Computed values

LDA run on orthorhombic ordered Mg0.5Hg0.5Se [#31] finished: ΔE_f = -0.7 eV atom⁻¹
r2SCAN run on Sr2ScSbO6 [Fm-3m] finished: ΔE_f = -3.0 eV atom⁻¹
MACE-MPA-0 (machine-learned potential) run on rhombohedral LaNiAl4Ge2 [#166] finished: ΔE_f = -0.5 eV atom⁻¹
HSE06 run on rhombohedral InAl3BSb5 [#160] (remark: doubtful: it includes the strain energy of another functional's geometry) finished: ΔE_f = 0.0 eV atom⁻¹
optB88-vdW run on InGa2AlSb4 [I-4] (remark: doubtful: it includes the strain energy of another functional's geometry) finished: ΔE_f = -0.1 eV atom⁻¹
PBEsol run on tetragonal Mg3Si2 [#127] finished: ΔE_f = -0.1 eV atom⁻¹
vdW-DF2 run on tetragonal AgAuCuSbSe4 [#82] finished: ΔE_f = 0.0 eV atom⁻¹
LDA run on tetragonal Zn3SnS4 [#123] finished: ΔE_f = -0.7 eV atom⁻¹
HSE06 run on orthorhombic BaSrPdAg [#38] finished: ΔE_f = -0.5 eV atom⁻¹
mBEEF run on HgIn4As4S [R3m] (remark: doubtful: it includes the strain energy of another functional's geometry) finished: ΔE_f = -0.3 eV atom⁻¹
PBEsol run on tetragonal LiBaGaBi2 [#119] finished: ΔE_f = -0.6 eV atom⁻¹
PBEsol run on hexagonal Ti6BAs2 [#189] finished: ΔE_f = -0.9 eV atom⁻¹
r2SCAN run on TaAgNiCu [I-4m2] finished: ΔE_f = 0.2 eV atom⁻¹
r2SCAN run on monoclinic MgZn2PBr3 [#6] finished: ΔE_f = -1.1 eV atom⁻¹
r2SCAN run on Zr2RuCo3 [R-3m] (remark: doubtful: the cells may be in different spin or electronic states, so their differences needn't come from the stated change) finished: ΔE_f = -0.2 eV atom⁻¹
MS-B86bl run on BaMgZnGa2 [I-4m2] (remark: doubtful: it includes the strain energy of another functional's geometry) finished: ΔE_f = -0.3 eV atom⁻¹
vdW-DF3-opt1 run on Zn2Si [Fm-3m] finished: ΔE_f = 0.1 eV atom⁻¹
PBEsol+D3 run on trigonal In3Bi2 [#164] (remark: doubtful: it includes the strain energy of another functional's geometry) finished: ΔE_f = 0.1 eV atom⁻¹
LDA run on rhombohedral Pb3SnSe4 [#166] (remark: doubtful: it includes the strain energy of another functional's geometry) finished: ΔE_f = -0.6 eV atom⁻¹
r2SCAN+D3(BJ)-ATM run on cubic ordered Mg0.25Cd0.75Se [#215] finished: ΔE_f = -0.9 eV atom⁻¹
r2SCAN+SOC run on Cs4Rb2PAs [P-6m2] finished: ΔE_f = -0.4 eV atom⁻¹
optB88-vdW run on orthorhombic WPt2Cu [#47] (remark: doubtful: it includes the strain energy of another functional's geometry) finished: ΔE_f = -0.2 eV atom⁻¹
optB88-vdW run on orthorhombic ordered Sn0.4Si0.2Ge0.4 [#44] finished: ΔE_f = 0.1 eV atom⁻¹
PBEsol run on rhombohedral B2AsSb [#160] finished: ΔE_f = 0.2 eV atom⁻¹
SCAN+rVV10 run on tetragonal Tl4Cu3AgS4 [#121] (remark: doubtful: it includes the strain energy of another functional's geometry) finished: ΔE_f = -0.3 eV atom⁻¹
r2SCAN run on orthorhombic ScMoB2 [#38] finished: ΔE_f = -0.6 eV atom⁻¹
MACE-MPA-0 (machine-learned potential) run on CaLaSe2 [P4/mmm] finished: ΔE_f = -2.0 eV atom⁻¹
MACE-MPA-0+D3(BJ) (machine-learned potential) run on monoclinic Te4O4Se3S [#8] finished: ΔE_f = -0.5 eV atom⁻¹
rev-vdW-DF2 run on rhombohedral Y2PdTe [#160] finished: ΔE_f = -1.1 eV atom⁻¹
mBEEF run on PbSi4C5 [I-4m2] finished: ΔE_f = 0.1 eV atom⁻¹
r2SCAN run on trigonal CsScMnCl6 [#149] finished: ΔE_f = -2.2 eV atom⁻¹
r2SCAN+D3(BJ) run on rhombohedral As2SSe2 [#166] finished: ΔE_f = -0.1 eV atom⁻¹